Computed values

Calculations on scheelite-type KO4Tc in I4_1/a (+1.6% biaxial strain in the (001) plane) with DFT (PBEsol) yield a lowest optical phonon at the zone centre (negative if imaginary) of 65.28 cm⁻¹, a mean electronic relative permittivity of 2.781, a long-wavelength refractive index (mean over directions) of 1.668 and a birefringence (extraordinary less ordinary index) of 0.045.
Calculations on Co5Ni3Cu2 in Amm2 with SevenNet-l3i5 (machine-learned potential) yield a lowest optical phonon at the zone centre (negative if imaginary) of 68.27 cm⁻¹.
Calculations on AuPdSc in P4/mmm with PET-OMAD-S (machine-learned potential) yield a lowest optical phonon at the zone centre (negative if imaginary) of 70.94 cm⁻¹.
Calculations on Ag2Nb in Immm with HISS yield a lowest optical phonon at the zone centre (negative if imaginary) of 84.82 cm⁻¹.
Calculations on Al5S4Se in Immm with DFT (PBEsol) yield a lowest optical phonon at the zone centre (negative if imaginary) of 92.35 cm⁻¹.
With DFT (PBEsol), we obtain for AlCuSe4Ti in I-4 a lowest optical phonon at the zone centre (negative if imaginary) of 51.23 cm⁻¹, an onset of strong absorption (10 per μm) of 1.375 eV, a reflectance at 589 nm of 38.13 %, a refractive index at 589 nm of 3.510, an extinction coefficient at 589 nm of 1.533 and a refractive index at 193 nm of 1.898.
With r2SCAN meta-GGA, we obtain for RuPt in P4/mmm a lowest optical phonon at the zone centre (negative if imaginary) of 157.1 cm⁻¹.
Calculations on AlCuRu in Imma with PET-OMat-S (machine-learned potential) yield a lowest optical phonon at the zone centre (negative if imaginary) of 27.79 cm⁻¹.
Calculations on C12O12Ru4S4 in I-43m (at 4.5 GPa) with rVV10 yield a lowest optical phonon at the zone centre (negative if imaginary) of 83.05 cm⁻¹.
Calculations on C10H12O8 in P-1 (at 4.5 GPa) with r²SCAN+D3(BJ) yield a lowest optical phonon at the zone centre (negative if imaginary) of 80.28 cm⁻¹.
Calculations on B20 FeSi with DFT-LDA yield a lowest optical phonon at the zone centre (negative if imaginary) of 215.2 cm⁻¹.
With r2SCAN meta-GGA, we obtain for hexagonal CrSi2 (+1% uniaxial strain along [0001], other dimensions held) a lowest optical phonon at the zone centre (negative if imaginary) of 209.7 cm⁻¹.
Calculations on Ga2Lu in P6/mmm with PET-MAD-S 1.6 (machine-learned potential) (remark: doubtful: it relaxed to a cell whose proportions differ from the given one's by over 8%) yield a lowest optical phonon at the zone centre (negative if imaginary) of 27.68 cm⁻¹.
With rVV10, we obtain for C6H8N2O2 in P2_1/c (at 1.5 GPa) a lowest optical phonon at the zone centre (negative if imaginary) of 53.69 cm⁻¹.
With MACE-MPA-0 (machine-learned potential), we obtain for GeS3Sr in Pm-3m a lowest optical phonon at the zone centre (negative if imaginary) of -109.4 cm⁻¹.
Calculations on Co4Ga3Mo in P4/mmm with DFT (PBEsol) yield a lowest optical phonon at the zone centre (negative if imaginary) of 96.15 cm⁻¹.
Calculations on Ta2SC in P63/mmc with PET-MAD-S 1.6 (machine-learned potential) yield a lowest optical phonon at the zone centre (negative if imaginary) of 66.03 cm⁻¹.
With PET-OMAD-S (machine-learned potential), we obtain for LaPdAl in P-6m2 (remark: doubtful: it relaxed to a cell whose proportions differ from the given one's by over 8%) a lowest optical phonon at the zone centre (negative if imaginary) of 86.74 cm⁻¹.
With SevenNet-l3i5 (machine-learned potential), we obtain for CoNi3Ru6 in P4mm a lowest optical phonon at the zone centre (negative if imaginary) of 48.22 cm⁻¹.
Calculations on C30H20OTe in P-1 with r²SCAN+D3(BJ) yield a lowest optical phonon at the zone centre (negative if imaginary) of 32.26 cm⁻¹.
Calculations on CoPt3 in Pmmn with SevenNet-l3i5 (machine-learned potential) yield a lowest optical phonon at the zone centre (negative if imaginary) of 70.43 cm⁻¹.
With rVV10, we obtain for C2H8IN in C2/m (at 1.5 GPa) a lowest optical phonon at the zone centre (negative if imaginary) of 40.79 cm⁻¹.
Calculations on GaLi2Rh in F-43m (-2.4% biaxial strain in the (001) plane) with rev-vdW-DF2 yield a lowest optical phonon at the zone centre (negative if imaginary) of 182.3 cm⁻¹.
With PET-OMat-S (machine-learned potential), we obtain for LaPt2Zn3 in P6/mmm a lowest optical phonon at the zone centre (negative if imaginary) of 78.86 cm⁻¹.